PBEsol run on MgO [Fm3̄m, No. 225], under (110)[001] shear, all other stress components relaxed finished: true shear stress (at 21% shear strain) = 29.7 GPa, true shear stress (at 24.5% shear strain) = 34.1 GPa, true shear stress (at 28% shear strain) = 37.7 GPa
r2SCAN run on GaAs [F-43m], in compression along [111], other stresses relaxed (remark: past the first instability in r2SCAN) finished: distance between the Ga-As neighbours that the load stretches most (at 20% compressive strain) = 2.471 Å, distance between the Ga-As neighbours that the load stretches most (at 22% compressive strain) = 2.486 Å, distance between the Ga-As neighbours that the load stretches most (at 24% compressive strain) = 2.510 Å
r2SCAN run on baddeleyite-type HfO₂, Pd-for-Hf substitution, defect charge of 0 (remark: such values missed their lab check) finished: initial-state O 1s binding-energy shift from the perfect crystal (one atom 2.8 Å from the defect's centre) = -0.72 eV, initial-state O 1s binding-energy shift from the perfect crystal (one atom 3.4 Å from the defect's centre) = 0.02 eV, initial-state O 1s binding-energy shift from the perfect crystal (one atom 3.6 Å from the defect's centre) = 0.03 eV
r2SCAN run on amorphous 2:3:1 indium-gallium-zinc oxide, Ga atom (bonded to 4 O; 3.82 Å from the defect) at an O vacancy holding one H (charge -1; as H on metal; the missing O was bonded to 2 In and 1 Ga; nearest metals Ga at 1.8 Å, In at 2.2 Å, In at 2.2 Å, Ga at 3.4 Å and In at 3.5 Å) (remark: such values missed their lab check; a learned potential made the glass; it may ionize in a larger cell; metals trap two of the electrons, and in HSE06 such forms are almost never as stable as charge +1; includes a lasting rearrangement of the glass; the sign means little, as η is near 1) finished: quadrupole coupling C_Q of ⁷¹Ga = -14.7 MHz, field-gradient asymmetry η = 0.93
r2SCAN+rVV10 run on initially bare Cu(110), after adsorbing 5.6 Cl per nm², 0.72 nm² cell (remark: from a provisional projection) finished: mean Cl-Cu ICOHP (added Cl bonded to 2 Cu) = -1.94 eV, mean Cl-Cu bond order ICOBI (added Cl bonded to 2 Cu) = 0.26
transition-state theory on r2SCAN+rVV10 run on a-Si₃N₄ with 4.3 NH₂/nm² and 4.3 NH/nm², reaction [C3H4F3S]* + MoO2Cl2 → Cl* + [C3H4F3S]MoO2Cl at a full inhibitor layer of CF3C2H4SH (bound by CF3C2H4SH + NH2* → C3H4SF3* + NH3; 3.4 per nm²), less one molecule per cell,, 1.16 nm² surface unit cell, gas-phase pressure of 10 Pa (remark: not checked against measurements; a higher saddle may lie on the way; a lower path may exist; an unconfirmed saddle; its edge-sharing tetrahedra may be unusually reactive; one patch of a glass that a learned potential made; the reference layer relaxed to a lower form; the slab has a lower form; with estimated vibrations) finished: log10 of the prefactor of the reaction from the adsorbed state in s⁻¹ (400 °C) = 13.2, log10 of the rate constant of the reaction from the adsorbed state in s⁻¹ (400 °C) = 0.9
r2SCAN+rVV10 with spin–orbit coupling run on F adatom on a freestanding GaSe monolayer (remark: the same atoms are lower as another defect; such values missed their lab check) finished: transition level above valence band (+1/0) = 0.51 eV, transition level below conduction band (+1/0) = 2.06 eV, transition level relative to the vacuum level (+1/0) = -5.55 eV, transition level above valence band (0/-1) = 1.30 eV, transition level below conduction band (0/-1) = 1.27 eV, transition level relative to the vacuum level (0/-1) = -4.76 eV
CCSD(T)//ωB97X-D3(BJ) run on dissociation of IrCl₃Br into IrCl₃ and Br in the gas phase (remark: not checked against measurements; a ground state's spin is unsure) finished: bond dissociation energy at 0 K = 1.67 eV
transition-state theory on r2SCAN+rVV10 run on SiO₂ in the amorphous state, reaction Si-O + H2 → Si-H + H-O of one molecule with one Si-O bond, one bond chosen as representative, 1.63 Å long, coordination 4 O at the attacked Si and 2 Si at the leaving O, angle at that O 128° (remark: not checked against measurements; a learned potential made the glass; no tunnelling or back reaction) finished: log10 of the prefactor in s⁻¹ (including the zero-point term, 25 °C) = 9.0, log10 of the rate constant in s⁻¹ (once the molecule is beside the bond, 400 °C) = -10.8, log10 of the rate per bond in s⁻¹ (in equilibrium with the gas at 1 bar, 400 °C) = -12.8, log10 of the prefactor in s⁻¹ (including the zero-point term, 400 °C) = 9.0, log10 of the rate constant in s⁻¹ (once the molecule is beside the bond, 900 °C) = -2.5, log10 of the rate per bond in s⁻¹ (in equilibrium with the gas at 1 bar, 900 °C) = -4.6
scalar-relativistic ωB97M-V run on magnesium–aluminum neutral-atom pair in isolation, zero of energy at infinitely separated atoms, lowest electronic state obtained (remark: not checked against measurements) finished: interaction energy (2.4 Å apart) = 0.239 eV, interaction energy (2.6 Å apart) = -0.095 eV
HSE06 run on interstitial H atom in a stack of orthorhombic Hf₀.₅Zr₀.₅O₂ sandwiched between W(001) electrodes, 8.1 Å from the electrode's outer plane at interface 1, in the orthorhombic Hf0.5Zr0.5O2, 7.5×10¹³ per cm² (remark: one site in one model; only one void was searched; not checked against measurements) finished: formation energy at the electrode's Fermi level (against H2 molecules) = 0.66 eV
ωB97M-V//ωB97X-D3(BJ) run on the gas-phase dissociation Mo(O)EtCl⁺ → MoOCl⁺ + C2H5 (remark: not checked against measurements) finished: dissociation energy at 0 K = 3.32 eV